Formula & Space group & Case & Theory & Result \\
\hline
NiSc$_6$N$_4$ & I4/mmm & - & phonons alone in r²SCAN, at 300 K & electron mean free path λ at 300 K (r2SCAN) 11.3 nm \\
KGaTe$_2$ & I4/mcm & - & r²SCAN+rVV10 & bulk modulus K 23 GPa \\
Sr$_2$Mg$_2$Cu$_3$Zn$_{12}$ & R-3m & (01-12) face & r2SCAN & γ$_{surf}$ 1.0 J/m^2 \\
MgCu$_2$Ge & Cmcm & - & phonons alone in PBEsol, at 300 K & 300 K mean free path of conduction electrons 11.1 nm \\
CuCo2AuO4 & R-3m & - & r²SCAN+U & theoretical density 8.82 g/cc; energy relative to the most stable decomposition products 44 meV atom⁻¹ \\
LuBiTi$_2$O$_7$ & Ima2 & - & r²SCAN+U & net magnetization 0.0 μB/atom \\
Fe$_3$CoSi$_4$ & P1 & (101) face & r2SCAN & γ$_{surf}$ 2.1 J/m^2 \\
CsKAs & P4/mbm & - & r²SCAN+rVV10 & bulk modulus K 10 GPa \\